First-principles data

Crystal	Symmetry	Theory	Result
C₂₀H₂₂N₂O	P1, no. 1	r²SCAN+rVV10	number of electrons in occupied 2p states per C atom 2.8; band center ε_2p − E_VBM of occupied C states -5.20 eV; number of electrons in occupied 1s states per H atom 0.7; band center ε_1s − E_VBM of occupied H states -5.91 eV; number of electrons in occupied 2p states per O atom 4.7; band center ε_2p − E_VBM of occupied O states -3.07 eV
Sc₆Co₅Pt	Cmmm, no. 65	r²SCAN	number of electrons in occupied 3d states per Sc atom 2.0; occupied Sc 3d band centre relative to EF -1.82 eV; number of electrons in occupied 3d states per Co atom 7.9; occupied Co 3d band centre relative to EF -1.69 eV; number of electrons in occupied 5d states per Pt atom 9.0; occupied Pt 5d band centre relative to EF -3.94 eV
YSc₂	C2/m, no. 12	r²SCAN	number of electrons in occupied 4d states per Y atom 2.3; occupied Y 4d band centre relative to EF -1.05 eV; number of electrons in occupied 3d states per Sc atom 1.8; occupied Sc 3d band centre relative to EF -0.78 eV
La3Rh7Ge2	R-3m	r²SCAN	number of electrons in occupied 4s states per Ge atom 1.3; occupied Ge 4s band centre relative to EF -9.54 eV; number of electrons in occupied 4p states per Ge atom 2.6; occupied Ge 4p band centre relative to EF -4.15 eV
Sr₃Pt₂In₃	C2/m, no. 12	r²SCAN	number of electrons in occupied 5d states per Pt atom 9.2; occupied Pt 5d band centre relative to EF -3.09 eV; number of electrons in occupied 5s states per In atom 1.5; occupied In 5s band centre relative to EF -5.33 eV; number of electrons in occupied 5p states per In atom 2.5; occupied In 5p band centre relative to EF -1.88 eV
SrMg2InSn	I4mm	r²SCAN	number of electrons in occupied 5s states per In atom 1.5; occupied In 5s band centre relative to EF -5.83 eV; number of electrons in occupied 5p states per In atom 3.3; occupied In 5p band centre relative to EF -1.97 eV; number of electrons in occupied 5s states per Sn atom 1.6; occupied Sn 5s band centre relative to EF -7.65 eV
C₁₀H₁₃N₅O₄	P2₁, no. 4	r²SCAN+rVV10	number of electrons in occupied 2p states per C atom 2.5; band center ε_2p − E_VBM of occupied C states -5.32 eV; number of electrons in occupied 1s states per H atom 0.6; band center ε_1s − E_VBM of occupied H states -5.35 eV; number of electrons in occupied 2p states per O atom 4.7; band center ε_2p − E_VBM of occupied O states -3.15 eV
Ca₂MnSbO₆	P1̄, no. 2	r²SCAN+U	number of electrons in occupied 2p states per O atom 5.2; band center ε_2p − E_VBM of occupied O states -2.67 eV
CrSiF₆·4H₂O	P2₁/c, no. 14	r²SCAN+U+rVV10	number of electrons in occupied 3d states per Cr atom 4.3; band center ε_3d − E_VBM of occupied Cr states -1.56 eV; number of electrons in occupied 1s states per H atom 0.3; band center ε_1s − E_VBM of occupied H states -9.87 eV; number of electrons in occupied 3p states per Si atom 0.6; band center ε_3p − E_VBM of occupied Si states -8.56 eV
Rh₅SnP	P4/mmm, no. 123	r²SCAN	number of electrons in occupied 4d states per Rh atom 8.3; occupied Rh 4d band centre relative to EF -2.63 eV; number of electrons in occupied 5s states per Sn atom 1.3; occupied Sn 5s band centre relative to EF -8.62 eV; number of electrons in occupied 5p states per Sn atom 2.6; occupied Sn 5p band centre relative to EF -4.30 eV
Mn₂P₅O₁₅	P2/c, no. 13	r²SCAN+U	number of electrons in occupied 3d states per Mn atom 4.9; occupied Mn 3d band centre relative to EF -3.38 eV; number of electrons in occupied 3p states per P atom 1.0; occupied P 3p band centre relative to EF -6.95 eV; number of electrons in occupied 2p states per O atom 4.9; occupied O 2p band centre relative to EF -4.51 eV
FrGaGe	P6̄m2, no. 187	r²SCAN	number of electrons in occupied 4s states per Ga atom 1.2; occupied Ga 4s band centre relative to EF -6.68 eV; number of electrons in occupied 4p states per Ga atom 2.1; occupied Ga 4p band centre relative to EF -3.22 eV; number of electrons in occupied 4s states per Ge atom 1.3; occupied Ge 4s band centre relative to EF -8.47 eV
ordered SrMg₀.₂Zn₀.₈	P4/mmm, no. 123	r²SCAN	number of electrons in occupied 3d states per Zn atom 10; occupied Zn 3d band centre relative to EF -7.17 eV
In4Br3F	Pmn21	r²SCAN+rVV10	number of electrons in occupied 5s states per In atom 1.7; band center ε_5s − E_VBM of occupied In states -3.39 eV; number of electrons in occupied 5p states per In atom 0.9; band center ε_5p − E_VBM of occupied In states -3.72 eV; number of electrons in occupied 4p states per Br atom 5.3; band center ε_4p − E_VBM of occupied Br states -3.31 eV
C₅H₅NICl	P1̄, no. 2	r²SCAN+rVV10	number of electrons in occupied 2p states per C atom 2.5; band center ε_2p − E_VBM of occupied C states -5.88 eV; number of electrons in occupied 1s states per H atom 0.6; band center ε_1s − E_VBM of occupied H states -6.88 eV; number of electrons in occupied 2p states per N atom 2.8; band center ε_2p − E_VBM of occupied N states -7.11 eV
C₁₆H₃₄Cu₂N₈O₂PtS₄	P1̄, no. 2	r²SCAN+rVV10	number of electrons in occupied 3p states per S atom 4.2; band center ε_3p − E_VBM of occupied S states -3.69 eV
Tl₂AgYBr₆	P2₁/c, no. 14	r²SCAN+rVV10	number of electrons in occupied 4p states per Br atom 5.4; band center ε_4p − E_VBM of occupied Br states -1.91 eV
Rb₂SmYSe₄	P2/m, no. 10	r²SCAN+rVV10	number of electrons in occupied 4p states per Rb atom 6.0; band center ε_4p − E_VBM of occupied Rb states -10.44 eV; number of electrons in occupied 5d states per Sm atom 1.8; number of electrons in occupied 4d states per Y atom 1.7; number of electrons in occupied 4p states per Se atom 4.9; band center ε_4p − E_VBM of occupied Se states -1.47 eV
Ga₃AsTe₃	Pmn2₁, no. 31	r²SCAN+rVV10	number of electrons in occupied 4s states per Ga atom 1.1; band center ε_4s − E_VBM of occupied Ga states -7.87 eV; number of electrons in occupied 4p states per Ga atom 1.9; number of electrons in occupied 4s states per As atom 1.5; band center ε_4s − E_VBM of occupied As states -12.06 eV; number of electrons in occupied 4p states per As atom 3.6
Sc₂NiPdBi₂	Pm, no. 6	r²SCAN	number of electrons in occupied 3d states per Sc atom 1.8; band center ε_3d − E_VBM of occupied Sc states -2.43 eV; number of electrons in occupied 3d states per Ni atom 9.0; band center ε_3d − E_VBM of occupied Ni states -2.26 eV; number of electrons in occupied 4d states per Pd atom 9.3; band center ε_4d − E_VBM of occupied Pd states -4.05 eV
Co₂Pd₆Cu	Fmmm, no. 69	r²SCAN	number of electrons in occupied 3d states per Co atom 7.5; occupied Co 3d band centre relative to EF -2.68 eV; number of electrons in occupied 4d states per Pd atom 9.4; occupied Pd 4d band centre relative to EF -2.75 eV; number of electrons in occupied 3d states per Cu atom 9.7; occupied Cu 3d band centre relative to EF -2.43 eV
USe₂Cl	Cmcm, no. 63	r²SCAN+rVV10	number of electrons in occupied 6d states per U atom 2.5; number of electrons in occupied 5f states per U atom 2.8; occupied U 5f band centre relative to EF -1.16 eV; number of electrons in occupied 4p states per Se atom 4.2; occupied Se 4p band centre relative to EF -2.17 eV; number of electrons in occupied 3p states per Cl atom 5.2
Hf₃Zn₂Ga₂	Immm, no. 71	r²SCAN	number of electrons in occupied 4p states per Ga atom 2.7; occupied Ga 4p band centre relative to EF -2.94 eV
Mg3Ga8	C2/m	r²SCAN	number of electrons in occupied 4s states per Ga atom 1.2; occupied Ga 4s band centre relative to EF -5.93 eV; number of electrons in occupied 4p states per Ga atom 2.3; occupied Ga 4p band centre relative to EF -3.79 eV